{"compound": "amorphous InGaZnO4 of low density (4.75 g/cm³)", "system": "O atom (bonded to 1 In and 2 Zn; 2.98 Å from the defect) at interstitial H (charge +1; as a hydroxyl; nearest metals Zn at 2.4 Å, Ga at 2.5 Å, Zn at 2.7 Å, Zn at 3.3 Å and Zn at 3.3 Å)", "method": "HSE06 on r2SCAN geometries", "remark": "such values missed their lab check; a learned potential made the glass; includes a lasting rearrangement of the glass", "quadrupole coupling C_Q of ¹⁷O [MHz]": 5.93}